[r2SCAN meta-GGA] copper (Cu) (Fm-3m), Ni_Cu–Cl_Cu defect pair, 108 atoms in the defect-free supercell (remark: this method missed its lab check on indium's pairs in Cu and Ag): Eb of the most stable configuration found (Eb > 0 for attraction) = 0.026 eV